Calculated properties

Nb2Rh2InSb (I-42d) was studied in PET-OMAD-S (machine-learned potential), where its shear modulus (VRH average) equals 65.85 GPa, its modulus of elasticity (Hill average) equals 172.9 GPa, its stiffness matrix element C11 equals 242.2 GPa, its stiffness matrix element C12 equals 112.5 GPa, its stiffness matrix element C13 equals 108.9 GPa and its stiffness matrix element C33 equals 241.1 GPa.

LiMgFeO3 (Imm2) (+0.75% uniaxial deformation along [001]) was studied in DFT-r2SCAN, where its total magnetic moment per atom equals 0.00 μB/atom.

VIr4Ge3 (I4/mmm) was studied in PBEsol+DMFT, where its max. long-lived d moment (PM state) equals 1.392 μB, its max. d-shell μ_inst equals 2.188 μB and its quasiparticle mass renormalization equals 2.447.

Within rVV10, Sn2H2Cl4 (P21/c) is found to have a computed smallest direct gap of 2.788 eV.

TaVO5 (P-1) was studied in DFT-PBEsol, where its E_form equals -2.60 eV atom⁻¹.

Within evGW@r²SCAN, chalcopyrite copper gallium telluride (under uniaxial strain of +1% in the [110] direction, other dimensions fixed) is found to have a computed smallest direct gap of 1.104 eV. Experiment gives unstrained CuGaTe2 (chalcopyrite, I-42d) a band gap of 1.23 eV.

AgCuZnGeTe4 (I-4) ((001) biaxial strain, ε = +1%) was studied in DFT-r2SCAN, where its out-of-plane strain normal to (001) equals -1.257 %.

4H-ZnS (P63mc) (+3.6% shear strain between [0001] and [1-100]) was studied in DFT-r2SCAN, where its electron effective mass m* equals 0.20 mₑ. Experiment gives unstrained ZnS (hexagonal (C6v)) an electron mass of 0.28 m_e (single crystal).

Hf6CN2 (P-31m) was studied in SevenNet-0 (machine-learned potential), where its E_form equals -1.19 eV atom⁻¹.

Within r²SCAN+D3(BJ), MoS2 (molybdenum disulfide) (P-6m2) is found to have an onset energy of strong light absorption (abs. coeff. 10/μm) of 1.952 eV, a power reflection coefficient at 589 nm of 39.62 %, a refractive index at 589 nm of 4.297, a refractive index at 193 nm of 1.675 and an optical extinction coefficient at a wavelength of 193 nm of 2.553. Experimentally, MoS2 (hexagonal, P63/mmc) has a refractive index of 4.7 (at 589 nm, single value for anisotropic crystal).

cubic Ba2BiTaO6 was studied in TPSS, where its E_form equals -2.58 eV atom⁻¹.

Within DFT (LDA), SrB2O3F2 (P31m) is found to have a Debye temperature ΘD from the average sound velocity of 662.0 K.

Within DFT-HSE06, PdNi3B2 (Fmm2) (remark: doubtful: it includes the strain energy of another functional's geometry) is found to have an E_form of -0.15 eV atom⁻¹.

Within GLLB-SC, Ba2PbTiO6 (Fm-3m) (+3% biaxial strain in the (001) plane) is found to have a computed smallest direct gap of 2.906 eV.

Within DFT-PBEsol, RbK4CuAs2 (R-3m) is found to have a lowest optical phonon frequency at Γ (imaginary shown as negative) of 49.28 cm^-1.

Within DFT-PBEsol, CuAs3O8 (C2/m) (remark: without LO-TO splitting) is found to have a highest optical phonon frequency at Γ of 886 cm^-1.